Simulation summary

Within DFT-PBE, Heusler SnTiPd2 is found to have an enthalpy of formation of -0.59 eV per atom.
the sodium silver zirconium fluoride NaAgZr2F11 (space group P-1) was studied in DFT-r2SCAN, where its theoretical electronic band gap equals 1.10 eV.
Within DD-RSH-CAM with spin-orbit coupling, chalcopyrite GaCuS2 (space group I-42d) is found to have a theoretical difference between the lowest direct and fundamental band gaps (E_dir − Eg) in DD-RSH-CAM of 0.00 eV.
Sr3CuO2F4 (space group P4/mmm) was studied in DFT-r2SCAN, where its average volume per atom equals 14.8 A^3/atom.
Within r2SCAN+rVV10, CoTiO5H3 (space group P1) (no spin) is found to have a crystallographic density Dx of 3.69 g/cm³ and a cohesive energy Ec of 4.91 eV per atom.
Within DFT-HSE06, Rb2LiYF6 (space group Fm-3m) is found to have an enthalpy of formation of -3.46 eV per atom.
the scandium aluminum selenide ScAlSe3 (space group C2/m) was studied in DFT-r2SCAN, where its shear elastic modulus equals 29 GPa and its Young's modulus E equals 76 GPa.
CaZn(CO3)2 (space group R-3) was studied in r2SCAN+rVV10, where its net spin moment equals 0.00 μB/atom.
the osmium rhenium oxide OsReO4 (space group P2_12_12) was studied in DFT-r2SCAN, where its site magnetic moment (max.) equals 0.28 Bohr magnetons, its Js equals 0.00 T, its abs((N_↑ − N_↓)/(N_↑ + N_↓)) at EF equals 0.0 % and its E(lowest non-FM order) − E(FM) equals -24 meV per magnetic atom.
the scandium copper silicide ScCuSi2 (space group P4/nmm) was studied in DFT-r2SCAN, where its enthalpy of formation equals -0.40 eV per atom.
the lithium nickel hydride Li5Ni2H13 (space group P3m1) was studied in DFT-r2SCAN, where its enthalpy of formation equals -0.25 eV per atom.
the cesium lead chloride CsPbCl3 (space group Imma) was studied in r2SCAN+rVV10, where its crystallographic density Dx equals 4.26 g/cm³, its E_hull (compound itself excluded from the hull) equals 14 meV atom⁻¹ and its cohesive energy Ec equals 3.39 eV per atom. When CsPbCl3 (cubic perovskite, Pm-3m) is measured, the density is 4.168 g/cm³ (323 K, X-ray).